First-principles data

[PBEsol] trigonal LiCrSe2 [P-3m1], (11-20) facet, film 10.9 angstroms in thickness: largest single-site spin moment (m_max) = 2.915 μ_B